Calculated properties

trigonal Cr2RhTe6 (P-31m) by r2SCAN+rVV10 → 11 component of the elastic stiffness tensor in Voigt notation 77.0 GPa, 12 component of the elastic stiffness tensor in Voigt notation 35.1 GPa, 13 component of the elastic stiffness tensor in Voigt notation 31.5 GPa, 33 component of the elastic stiffness tensor in Voigt notation 46.2 GPa, 44 component of the elastic stiffness tensor in Voigt notation 12.8 GPa, 15 component of the elastic stiffness tensor in Voigt notation 6.0 GPa
cubic ordered Ba0.125Ca0.875 (Fm-3m) by r2SCAN meta-GGA → 11 component of the elastic stiffness tensor in Voigt notation 20.1 GPa, 12 component of the elastic stiffness tensor in Voigt notation 13.1 GPa, 44 component of the elastic stiffness tensor in Voigt notation 16.4 GPa
InBi4 (C2/m) by r2SCAN+rVV10 → 46 component of the elastic stiffness tensor in Voigt notation 2.0 GPa
HgSn3SbP (P21/m) by r2SCAN+rVV10 → 46 component of the elastic stiffness tensor in Voigt notation 0.7 GPa
triclinic NH4B6PO10(OH)4·H2O (P-1) by r2SCAN+rVV10 → 24 component of the elastic stiffness tensor in Voigt notation 1.3 GPa, 25 component of the elastic stiffness tensor in Voigt notation 7.7 GPa, 26 component of the elastic stiffness tensor in Voigt notation -16.8 GPa, 34 component of the elastic stiffness tensor in Voigt notation -8.0 GPa, 35 component of the elastic stiffness tensor in Voigt notation 24.8 GPa, 36 component of the elastic stiffness tensor in Voigt notation -13.5 GPa
Li5NCl2 (R-3m) by r2SCAN meta-GGA → 11 component of the elastic stiffness tensor in Voigt notation 89.2 GPa, 12 component of the elastic stiffness tensor in Voigt notation 24.6 GPa, 13 component of the elastic stiffness tensor in Voigt notation 15.4 GPa, 33 component of the elastic stiffness tensor in Voigt notation 75.7 GPa, 44 component of the elastic stiffness tensor in Voigt notation 25.8 GPa, 14 component of the elastic stiffness tensor in Voigt notation -0.9 GPa
monoclinic LaY4As5 (C2/m) by r2SCAN+rVV10 → 44 component of the elastic stiffness tensor in Voigt notation 48.7 GPa, 55 component of the elastic stiffness tensor in Voigt notation 59.2 GPa, 66 component of the elastic stiffness tensor in Voigt notation 74.3 GPa, 15 component of the elastic stiffness tensor in Voigt notation -7.3 GPa, 25 component of the elastic stiffness tensor in Voigt notation -15.6 GPa, 35 component of the elastic stiffness tensor in Voigt notation 22.3 GPa
rhombohedral Sr3Zn2Al7 (R-3m) by r2SCAN meta-GGA → 11 component of the elastic stiffness tensor in Voigt notation 112 GPa, 12 component of the elastic stiffness tensor in Voigt notation 24.8 GPa, 13 component of the elastic stiffness tensor in Voigt notation 34.8 GPa, 33 component of the elastic stiffness tensor in Voigt notation 114 GPa, 44 component of the elastic stiffness tensor in Voigt notation 50.4 GPa, 14 component of the elastic stiffness tensor in Voigt notation -3.0 GPa